First-principles data

Task: estimate the r2SCAN result for the Σ5 (670)/(9-20)[001] asymmetric tilt grain boundary in fcc Rh (remark: this method missed its lab check).
Answer: grain boundary energy 1.593 J/m² and excess volume per area 0.38 Å

Q: What does HSE06 give for Ti on B's site in BN [F-43m] (charge 0, spin 1/2, about D2d symmetry, nucleus: B with 4 N at 1.52 to 1.58 Å, 2.62 Å from the atom with the most spin, mean of 8 alike) (remark: in a test radical the isotropic part was over 25% off the all-electron value)?
A: The principal ¹¹B hyperfine value (smallest in size) is 10.2 MHz, the principal ¹¹B hyperfine value (middle in size) is 10.8 MHz, the principal ¹¹B hyperfine value (largest in size) is 14.7 MHz and the core-polarization part of the isotropic ¹¹B hyperfine coupling is -0.47 MHz.

Task: estimate the r2SCAN+rVV10 result for the reaction Si-H + NH3 → Si-NH2 + H2 of one molecule with one Si-H bond in amorphous hydrogenated silicon with 10 at.% hydrogen content (simulated as H₁₂Si₁₀₈) (at one 1.5 Å bond picked for a low transition state, with the attacked Si bonded to H at 1.50, Si at 2.35, Si at 2.36 and Si at 2.38 Å, and the leaving H to 1 Si) (remark: a learned potential made the glass; other bonds change too; some cells of the glass have a lower form; the highest of 2 saddles; rough, as the saddle's unstable mode wasn't resolved).
Answer: zero-point correction to the transition-state energy (relative to the free gas and the empty glass) 0.10 eV

Task: estimate the DD-PBE0 on HSE06 geometries result for Mn_Ga–Fᵢ in α-GaN (charge +2, spin 1/2, about Cs symmetry, nucleus: Mn with 4 N at 1.56 to 1.90 Å, part of the defect and with the most spin) (remark: transition-metal guests' couplings missed their lab check; may be spin-contaminated; the orbital term is left out, and may be large).
Answer: isotropic ⁵⁵Mn hyperfine coupling a -60.8 MHz and axial ⁵⁵Mn hyperfine coupling b (A∥ = a + 2b) -98.0 MHz

Q: What does HISS give for a Se vacancy with added 2 F near the interface of amorphous Al2O3 on monolayer WSe2 (1.6 Å into the monolayer WSe2 from interface 1) (remark: one site in one model; the passivant doesn't stay bonded at the defect; not checked against measurements)?
A: The binding energy (positive if bound) relative to 2 free F atoms (Fermi level at the CBM of monolayer WSe2) is 9.72 eV.

Q: What does r2SCAN give for vacancy-assisted antimony migration in Ag [Fm3̄m] (on Ag's site, paired with a vacancy of Ag) (remark: this method missed its lab check on differences between solutes)?
A: The activation energy of diffusion with equilibrium vacancies is 1.28 eV and the activation energy of diffusion at a fixed vacancy concentration is 0.44 eV.

Q: What does r2SCAN give for Al_Si–C_Si in β-Si₃N₄ (net spin 1 μB at charge 0 and 0 μB at charge -1, in a metastable form at charge -1) (remark: such values missed their lab check)?
A: The emission width at 0 K (electron capture at charge 0) is 0.62 eV.

Q: What does HISS give for Mg_Si–V_O in quartz (SiO₂) [P3₂21] (net spin 0 μB at charge +2 and 1 μB at charge +1, in a metastable form at charge +1) (remark: it has rearranged away from the named sites; a lower electronic state was found; an unsure charge correction; the carrier changes its orbital on the way; one vibration describes it poorly; such barriers missed their lab check, and real ones can be far lower)?
A: The Marcus capture barrier (electron capture at charge +2) is 0.15 eV, the classical capture barrier from the configuration-coordinate curves (hole capture at charge +1) is 0.58 eV and the Marcus capture barrier (hole capture at charge +1) is 0.29 eV.

Task: estimate the optB86b-vdW on r2SCAN geometries result for Re_Pd in Pd₂Si [P6̄2m] (the lowest of the inequivalent sites, rich limits set by the pure elements or spontaneous vacancies, ignoring other compounds) (remark: not checked against measurements).
Answer: solution energy (Pd-rich, Re from bulk Re) 2.29 eV and solution energy (Si-rich, Re from bulk Re) 1.27 eV

Q: What does RPBE//rev-vdW-DF2 give for SiH2I2 adsorbed on Si-terminated NbSi2(10-12) precovered with 16.3 F per nm² (1.53 nm² cell) (remark: the same calculation in rev-vdW-DF2 missed its lab check on clean surfaces; the surface itself rearranges; it may split as it lands; the layer has a lower arrangement that the search missed; may include a further rebuilding of the surface)?
A: The adsorption energy (negative if bound) is 0.17 eV.

Q: What does r2SCAN give for an O atom (bonded to 3 In and 1 Ga; 3.68 Å from the defect) at interstitial H (charge +1; as a hydroxyl; nearest metals Ga at 2.4 Å, In at 2.6 Å, In at 2.7 Å, In at 3.0 Å and Ga at 3.1 Å) in amorphous indium gallium oxide with an atomic In:Ga ratio of 1:2 (remark: not checked against measurements; a learned potential made the glass; without the cell's charged background, about 0.2 eV higher per unit of positive charge; with the core hole its sign may differ)?
A: The initial-state O 1s binding-energy shift (relative to its element's mean in the defect-free film) is 0.23 eV and the initial-state O 1s binding-energy shift (relative to the same atom without the defect) is 0.01 eV.

Q: What does r2SCAN give for heavily F-doped In₂O₃ (Ia-3) with 1.04% substitution on the O sublattice (4.8×10²⁰ cm⁻³) (periodic array of neutral dopants, at the undoped r2SCAN lattice, no spin-orbit coupling) (remark: not checked against measurements)?
A: The shift on doping of the lowest level into which the valence band edge splits is -0.143 eV, the spectral weight of the lowest level into which the valence band edge splits is 7 %, the shift on doping of the second-lowest level into which the valence band edge splits is -0.005 eV and the spectral weight of the second-lowest level into which the valence band edge splits is 91 %.

Q: What does PBE0-D3(BJ)/SMD//B3LYP-D4 give for Si–N bond cleavage in water of the SiRN model cluster Si(SiH₃)₂(NH₂)–NHSiH₃ by HF₂⁻ (3 further explicit waters, etchant at 1 mol/L, associative path) (remark: this method missed its lab check; probably overstates the barrier, as another protonated group would leave first; ωB97M-V's Si-N barriers are far below those from measured etch rates)?
A: The Gibbs energy barrier at 25 °C (largest rise from the reactants or any minimum reached first) is 58.3 kJ/mol and the log10 of the Eyring rate per bond in s⁻¹ (25 °C, 1 mol/L of etchant) is 2.6.

Q: What does HSE06 give for S_N–V_Al in wurtzite AlN (charge 0, spin 1, about Cs symmetry, nucleus: N with 4 Al at 1.89 to 1.90 Å, 2.9 Å from the atom with the most spin, mean of 2 alike, the higher in isotropic coupling's size of 2 such)?
A: The principal ¹⁴N hyperfine value (smallest in size) is 0.94 MHz, the principal ¹⁴N hyperfine value (middle in size) is 0.95 MHz, the principal ¹⁴N hyperfine value (largest in size) is 4.30 MHz and the core-polarization part of the isotropic ¹⁴N hyperfine coupling is -1.02 MHz.

Task: estimate the r2SCAN+rVV10 result for a C atom (in C5O5W; bonded to O and W, and to 3 Ta of the surface; one of 3 alike) of reacted W(CO)6 (split into C5O5W (on Ta) and CO (on Ta)) on bare Ta(110) (coverage 0.81 per nm²) (remark: other products may be lower).
Answer: bond length C-O 1.39 Å, bond length C-W 2.14 Å, shortest bond length C-Ta (to the surface) 2.12 Å, longest bond length C-Ta (to the surface) 2.32 Å and height above the adsorbate-free surface's top heavy atom 1.4 Å

Q: What does r2SCAN+rVV10//rev-vdW-DF2 give for the reaction Si3H8* → SiH3SiH2* + SiH3* on Si-terminated PtSi(011) (axes b < a < c) precovered with 15.8 Si per nm² (1.58 nm² cell) (remark: the same calculation in rev-vdW-DF2 missed its lab check on clean surfaces' barriers; the search may have missed a lower arrangement of the layer)?
A: The activation barrier from the adsorbed reactant is 1.12 eV and the energy of the transition state relative to the gas-phase reactant is 0.59 eV.

Q: What does rev-vdW-DF2 give for the reaction HCOO* → HCO* + O* on Ir(100) (remark: not checked against measurements)?
A: The reaction energy (each species adsorbed separately) is 0.08 eV.

Task: estimate the r2SCAN + one-dimensional multiphonon theory with HSE06 coupling result for Co on Sn's site in rutile SnO2 [P42/mnm] (net spin 3 μB at charge 0 and 4 μB at charge -1, in a metastable form at charge 0) (remark: a lower electronic state was found; other routes probably dominate; such values missed their lab check badly, and real capture can be far faster).
Answer: direct multiphonon capture cross-section at 300 K (electron capture at charge 0) 2e-20 cm² and direct multiphonon capture cross-section at 300 K (hole capture at charge -1) 1.1e-17 cm²

Q: What does r2SCAN ΔSCF on r2SCAN+rVV10 geometries give for a surface Co atom (bonded to 9 Co, and to N of the adsorbate; 0.2 Å above the adsorbate-free surface's top heavy atom; one of 3 alike) beside adsorbed atomic N on pristine cobalt (0001) substrate (coverage 1.19 per nm²) (remark: about the mean of a spin-split line)?
A: The core-level Co 2p3/2 binding-energy shift (relative to the substrate's own line) is 0.11 eV, the initial-state part of the Co 2p3/2 shift (relative to the substrate's own line) is 0.17 eV and the final-state (screening) part of the Co 2p3/2 shift (relative to the substrate's own line) is -0.06 eV.

Q: What does PBEsol give for a hafnium adatom on molybdenum (211) (remark: the same calculation in r2SCAN+rVV10 missed its lab check on barriers)?
A: The hopping diffusion barrier in the easiest direction is 0.438 eV, the hopping diffusion barrier in the second easiest direction is 2.577 eV and the barrier for exchange with a surface atom is 1.507 eV.

Q: What does r2SCAN+rVV10 give for a C atom (in C2H6N; bonded to 3 H and N; one of 2 alike) of the adsorbed product of the step Ta(NMe2)5 → Ta(NMe2)4* + NMe2* on pristine tungsten (110) substrate (coverage 0.88 per nm²) (remark: the product may have lower forms)?
A: The shortest bond length C-H is 1.09 Å, the longest bond length C-H is 1.10 Å, the bond length C-N is 1.46 Å and the height above the adsorbate-free surface's top heavy atom is 2.8 Å.

Task: estimate the r2SCAN result for nitrogen on the oxygen site near the interface of a-HfO₂ on a-InGaZn₄O₇ (5.5 Å into the amorphous HfO2 from interface 2, at a site bonded to 4 Hf) (remark: one site in one model; a metastable level in HSE06; the same calculation in HSE06 missed its lab check).
Answer: transition level above valence band of amorphous InGaZn4O7 (0/-1) 0.80 eV

Task: estimate the ωB97M-V//r2SCAN+rVV10 result for the ligand transfer F* + GeCl4 → Cl* + GeFCl3, which hands Cl to a top Mg atom (originally bonded to 5 F) on MgF₂ (110) surface (1.58 nm² cell) (remark: r2SCAN+rVV10 missed its lab check on barriers; the ligand ends on another atom; the products lie above the transition state; the saddle covers only part of the step).
Answer: overall barrier (largest rise from any state to a later one, desorption included) 1.16 eV

Task: estimate the r2SCAN+rVV10 result for substoichiometric polar Pca2_1 ZrO₂ with uncompensated oxygen vacancies occupying 3.12% of the O sublattice ((111) film at -2% biaxial strain, Zr32O62 cell, uniform polarization reversal with the polar and spacer layers swapping roles) (remark: not checked against measurements).
Answer: switching barrier 36.7 meV per formula unit, energy of the reversed state relative to the start, with the dopants left in place 14.1 meV per formula unit, spontaneous polarization (half the charge switched along c) 59.9 μC/cm² and spontaneous polarization (normal to the film) 35.8 μC/cm²